the reaction MoO2(acac)2* → MoO(acac)2* + O* on Mo(110) precovered with 4.6 NH per nm², 1.75 nm² cell, acac: acetylacetonate; RPBE//rev-vdW-DF2 (remark: the barrier may be too high, as the path starts above the reactants' lowest state; the layer rearranges into a higher form than its reference, and a lower one may exist; it binds differently on the clean surface); energy of the transition state less that on the clean surface, both relative to the gas 0.88 eV
dissociation of adsorbed HCOOH into adsorbed COOH and H on O-precovered Ru(10-15) (8.9 O atoms per nm²), 1.35 nm² of surface per periodic cell; r²SCAN+rVV10//rev-vdW-DF2 (remark: the same calculation in rev-vdW-DF2 missed its lab check on clean surfaces' barriers; the layer rearranges into a higher form than its reference, and a lower one may exist; the search may have missed a lower arrangement of the layer; the clean surface's value is doubtful); energy of the transition state less that on the clean surface, both relative to the gas 1.28 eV
the reaction Ir(CH2CHCHCH2)(Cp)* + O* → Ir(CH2CHCHCH2)* + cyclo[CH(O)CHCHCHCH]* on Ir(211) precovered with 7.7 O per nm², 1.82 nm² cell; r²SCAN+rVV10//rev-vdW-DF2 (remark: the same calculation in rev-vdW-DF2 missed its lab check on clean surfaces' barriers; the path's real top is probably higher; the clean surface's value is doubtful; the clean surface was searched harder than the layer; only an estimate, as no saddle converged; the clean surface's cell may differ in width; it binds differently on the clean surface); energy of the transition state less that on the clean surface, both relative to the gas 4.35 eV
the reaction CH3CH2OH* → CH3CHOH* + H* on Rh(111) precovered with 1.9 acac per nm², 1.57 nm² cell, acac: acetylacetonate; rev-vdW-DF2 (remark: this method missed its lab check on clean surfaces' barriers; the clean surface's cell may differ in width); energy of the transition state less that on the clean surface, both relative to the gas -0.01 eV